Crystal	Case	Method	Remark	Dissociation energy at 0 K [eV]
gas-phase dissociation ZrCl3(acac)⁺ → ZrCl2(acac) + Cl⁺	acac: acetylacetonato	ωB97M-V//ωB97X-D3(BJ)	not checked against measurements	8.20
reaction VI⁺(g) → V(g) + I⁺(g)	-	ωB97M-V//ωB97X-D3(BJ)	not checked against measurements; includes a large, rough spin-orbit shift; a ground state's spin is unsure	5.92
the gas-phase dissociation Hf(CF3)Cl3⁻ → HfCl3 + CF3⁻	-	ωB97M-V//ωB97X-D3(BJ)	not checked against measurements	2.99
the gas-phase dissociation MoO2ClI⁺ → MoO2I + Cl⁺	-	ωB97M-V//ωB97X-D3(BJ)	not checked against measurements; includes a large, rough spin-orbit shift	7.08
gas-phase Cl-loss channel [VCl3(SH)]⁺ → [VCl2(SH)]⁺ + Cl	-	ωB97M-V//ωB97X-D3(BJ)	not checked against measurements; the double hybrid and the other functionals disagree; unsure, as CCSD(T) disagrees	2.85
the gas-phase dissociation PGMEA⁺ (rearranged) → CH3OCH2CH(O)CH3 + CH3CO⁺	parent molecule: 1-methoxy-2-propyl acetate	ωB97M-V//ωB97X-D3(BJ)	not checked against measurements	2.84
gas-phase dissociation Ni(OH)(acac)⁺ → Ni(OH) + acac⁺ (rearranged)	acac: acetylacetonato	ωB97M-V//ωB97X-D3(BJ)	not checked against measurements; a ground state's spin is unsure; spin-contaminated	3.93
the gas-phase dissociation HfCl3(NHtBu)⁺ → HfCl2(NHtBu) + Cl⁺	-	ωB97M-V//ωB97X-D3(BJ)	not checked against measurements	9.55
gas-phase bond cleavage in C2F5COF⁻ yielding CF3CF2CO + F⁻	parent molecule: pentafluoropropionyl fluoride	ωB97M-V//ωB97X-D3(BJ)	not checked against measurements	2.39
gas-phase dissociation Mn(allyl)⁻ → Mn + allyl⁻	-	ωB97M-V//ωB97X-D3(BJ)	not checked against measurements	1.22
the gas-phase dissociation CaF⁺ → Ca + F⁺	-	ωB97M-V//ωB97X-D3(BJ)	not checked against measurements	17.06
the gas-phase dissociation BCl3(NH3)⁻ (in loosely held pieces) → BCl2(NH3)⁻ (as loosely held pieces) + Cl	-	ωB97M-V//ωB97X-D3(BJ)	not checked against measurements; the ion is at best metastable; a dipole-bound anion wouldn't show in this basis	4.18
gas-phase bond cleavage in GeFBr⁻ yielding GeBr + F⁻	-	ωB97M-V//ωB97X-D3(BJ)	not checked against measurements	3.25
gas-phase dissociation Pt(PMe3)⁺ → Pt + PMe3⁺	-	ωB97M-V//ωB97X-D3(BJ)	not checked against measurements; unsure, as CCSD(T) disagrees; includes a large, rough spin-orbit shift; a ground state's spin is unsure	3.98
gas-phase dissociation TiF4(CO)⁺ (in loosely held pieces) → TiF4⁺ + CO	-	ωB97M-V//ωB97X-D3(BJ)	not checked against measurements; DFT may falsely share the charge between the ion's pieces	2.12
dissociation of IrCl(PF3)2⁻ into Ir(PF3)2⁻ and Cl in the gas phase	-	ωB97M-V//ωB97X-D3(BJ)	not checked against measurements	4.16